{"formula": "homogeneous gas reaction in which Ti(CH3)Cl3 and SiH2I2 swap ligands to yield TiCl3I and SiH2ICH3", "xc": "CCSD(T)//ωB97X-D3(BJ)", "remark": "not checked against measurements; its basis overbinds saddles with such heavy atoms, so the barrier is probably too low", "Δ‡H at 298 K (singlet PES, referenced to separated reactants) [kJ mol⁻¹]": 98.8}
{"formula": "homogeneous gas reaction in which GaHF2 and SiH4 swap ligands to yield GaH2F and SiH3F", "xc": "PBE0-D3(BJ)//ωB97X-D3(BJ)", "remark": "not checked against measurements", "Δ‡H at 298 K (singlet PES, referenced to separated reactants) [kJ mol⁻¹]": 16.5}
{"formula": "homogeneous gas reaction in which TaI5 and SiCl4 swap ligands to yield TaClI4 and SiCl3I", "xc": "r²SCAN-D4//ωB97X-D3(BJ)", "remark": "not checked against measurements", "Δ‡H at 298 K (singlet PES, referenced to separated reactants) [kJ mol⁻¹]": 100.1}
{"formula": "gas-phase reaction between Zn(C2H5)2 and atomic O yielding Zn(CH3CH)(C2H5) and OH by abstraction", "xc": "PBE0-D3(BJ)//ωB97X-D3(BJ)", "remark": "the same calculation in ωB97M-V missed its lab check on activation energies; the saddle lies below the separated products", "enthalpic barrier at 298 K from infinitely separated reactants along the triplet reaction path [kJ mol⁻¹]": -109.5}
{"formula": "RhH(PF3)3 + HCl → RhH2Cl(PF3)3 (gas phase, oxidative addition)", "xc": "r²SCAN-D4//ωB97X-D3(BJ)", "remark": "the same calculation in ωB97M-V missed its lab check on activation energies", "Δ‡H at 298 K (singlet PES, referenced to separated reactants) [kJ mol⁻¹]": -4.3}
{"formula": "reaction of WBr4I with HI to form WBr3I2 and HBr in the gas phase", "xc": "PW6B95-D3(BJ)//ωB97X-D3(BJ)", "remark": "the same calculation in ωB97M-V missed its lab check on activation energies; strong spin-orbit coupling is left out", "H(TS) − H(separated reactants) at 298 K on the doublet (S = 1/2) surface [kJ mol⁻¹]": 7.5}
{"formula": "gas-phase protolysis W((CH3)3CN)2(N(CH3)2)2 + HCOOH → W((CH3)3CN)2(N(CH3)2)(HCOO) + HN(CH3)2", "xc": "PBE0-D3(BJ)//ωB97X-D3(BJ)", "remark": "the same calculation in ωB97M-V missed its lab check on activation energies; the saddle lies below the separated products; a lower saddle may exist", "Δ‡H at 298 K (singlet PES, referenced to separated reactants) [kJ mol⁻¹]": -38.3}
{"formula": "vapor-phase conversion of InCl3 and GeH3 into InCl2 and GeH3Cl by an abstraction mechanism", "xc": "CCSD(T)//ωB97X-D3(BJ)", "remark": "the same calculation in ωB97M-V missed its lab check on activation energies; its basis overbinds saddles with such heavy atoms, so the barrier is probably too low", "H(TS) − H(separated reactants) at 298 K on the doublet (S = 1/2) surface [kJ mol⁻¹]": -2.8}
{"formula": "vapor-phase conversion of SnCl4 to Sn(N(CH3)2)Cl3 by protonolysis with HN(CH3)2 (byproduct HCl)", "xc": "r²SCAN-D4//ωB97X-D3(BJ)", "remark": "the same calculation in ωB97M-V missed its lab check on activation energies; the saddle lies below the separated products", "Δ‡H at 298 K (singlet PES, referenced to separated reactants) [kJ mol⁻¹]": 22.8}
{"formula": "the gas-phase abstraction ScBr3 + GeH3 → ScBr2 + GeH3Br", "xc": "PBE0-D3(BJ)//ωB97X-D3(BJ)", "remark": "the same calculation in ωB97M-V missed its lab check on activation energies; the saddle lies below the separated products; a lower saddle may exist", "H(TS) − H(separated reactants) at 298 K on the doublet (S = 1/2) surface [kJ mol⁻¹]": -3.9}
{"formula": "Al(CH3CH(CH3)O)(CH3)2 + CH3OH → Al(CH3O)(CH3)2 + CH3CH(CH3)OH (gas phase)", "xc": "CCSD(T)//ωB97X-D3(BJ)", "remark": "the same calculation in ωB97M-V missed its lab check on activation energies; the saddle lies below the separated products", "Δ‡H at 298 K (singlet PES, referenced to separated reactants) [kJ mol⁻¹]": -63.9}
{"formula": "the gas-phase silylation CoCl2 + Si2H6 → Co(SiH3)Cl + SiH3Cl", "xc": "CCSD(T)//ωB97X-D3(BJ)", "remark": "not checked against measurements; its basis overbinds saddles with such heavy atoms, so the barrier is probably too low", "H(TS) − H(separated reactants) at 298 K on the quartet path [kJ mol⁻¹]": 76.6}
{"formula": "reaction of Ta(OH)2F3 with H2O to form Ta(OH)3F2 and HF in the gas phase", "xc": "ωB97M-V//ωB97X-D3(BJ)", "remark": "this method missed its lab check on activation energies; the saddle lies below the separated products", "Δ‡H at 298 K (singlet PES, referenced to separated reactants) [kJ mol⁻¹]": 13.5}
{"formula": "reaction of Mo(CH2CHCH2)4 with SiH4 to form Mo(CH2CHCH2)3(SiH3) and CH3CHCH2 in the gas phase", "xc": "PW6B95-D3(BJ)//ωB97X-D3(BJ)", "remark": "not checked against measurements; part of the path wasn't followed, so the barrier may be higher", "Δ‡H at 298 K (singlet PES, referenced to separated reactants) [kJ mol⁻¹]": 101.3}
{"formula": "homogeneous gas reaction in which Ta(CH3)3Cl2 and GeH4 swap ligands to yield TaH(CH3)2Cl2 and GeH3CH3", "xc": "PW6B95-D3(BJ)//ωB97X-D3(BJ)", "remark": "not checked against measurements", "Δ‡H at 298 K (singlet PES, referenced to separated reactants) [kJ mol⁻¹]": 133.7}
{"formula": "homogeneous gas reaction in which RuHF4 and SiH4 swap ligands to yield RuH2F3 and SiH3F", "xc": "ωB97M-V//ωB97X-D3(BJ)", "remark": "not checked against measurements; spin-contaminated", "H(TS) − H(separated reactants) at 298 K on the doublet (S = 1/2) surface [kJ mol⁻¹]": 97.9}
{"formula": "reaction of RuOF3I with HI to form RuOF2I2 and HF in the gas phase", "xc": "PBE0-D3(BJ)//ωB97X-D3(BJ)", "remark": "the same calculation in ωB97M-V missed its lab check on activation energies", "Δ‡H at 298 K (singlet PES, referenced to separated reactants) [kJ mol⁻¹]": 24.7}
{"formula": "reaction of Pt(CH3)2(CO)2 with N2H4 to form Pt(NH2NH)(CH3)(CO)2 and CH4 in the gas phase", "xc": "CCSD(T)//ωB97X-D3(BJ)", "remark": "the same calculation in ωB97M-V missed its lab check on activation energies; its basis overbinds saddles with such heavy atoms, so the barrier is probably too low", "Δ‡H at 298 K (singlet PES, referenced to separated reactants) [kJ mol⁻¹]": 172.7}
{"formula": "vapor-phase conversion of NbF5 to Nb(CH3C(O)O)F4 by protonolysis with CH3C(O)OH (byproduct HF)", "xc": "PW6B95-D3(BJ)//ωB97X-D3(BJ)", "remark": "the same calculation in ωB97M-V missed its lab check on activation energies; the saddle lies below the separated products", "Δ‡H at 298 K (singlet PES, referenced to separated reactants) [kJ mol⁻¹]": -8.8}
{"formula": "the gas-phase oxygen transfer Ir(Me-amd)(CO) + N2O → IrO(Me-amd)(CO) + N2", "case": "Me-amd: N,N'-dimethylacetamidinate", "xc": "ωB97M-V//ωB97X-D3(BJ)", "remark": "this method missed its lab check on activation energies; strong spin-orbit coupling is left out; a far lower saddle may exist", "enthalpic barrier at 298 K from infinitely separated reactants along the triplet reaction path [kJ mol⁻¹]": 42.0}
{"formula": "reaction of SiH3N(CH3)2 with CH3C(O)OH to form SiH3OC(CH3)(O) and HN(CH3)2 in the gas phase", "xc": "CCSD(T)//ωB97X-D3(BJ)", "remark": "the same calculation in ωB97M-V missed its lab check on activation energies", "Δ‡H at 298 K (singlet PES, referenced to separated reactants) [kJ mol⁻¹]": -24.3}
{"formula": "reaction of Ga(CH3)3 with CH3SH to form Ga(CH3S)(CH3)2 and CH4 in the gas phase", "xc": "PW6B95-D3(BJ)//ωB97X-D3(BJ)", "remark": "the same calculation in ωB97M-V missed its lab check on activation energies", "Δ‡H at 298 K (singlet PES, referenced to separated reactants) [kJ mol⁻¹]": 38.5}
{"formula": "gas-phase ligand-exchange reaction MoBr4 + SiH3N(CH3)2 → Mo(N(CH3)2)Br3 + SiH3Br", "xc": "ωB97M-V//ωB97X-D3(BJ)", "remark": "not checked against measurements; a lower saddle may exist", "enthalpic barrier at 298 K from infinitely separated reactants along the triplet reaction path [kJ mol⁻¹]": -3.5}
{"formula": "gas-phase reaction Hf(CH3O)(MeCp)2(CH3) + cyclo[OSiH2OSiH2] → Hf(OSiH2OSiH2(cyclo[C(CH3)CHCHCHCH]))(CH3O)(MeCp)(CH3)", "case": "second reactant: a molecular model of a siloxane ring of two Si; surface modeled: silica", "xc": "PBE0-D3(BJ)//ωB97X-D3(BJ)", "remark": "not checked against measurements", "Δ‡H at 298 K (singlet PES, referenced to separated reactants) [kJ mol⁻¹]": 57.9}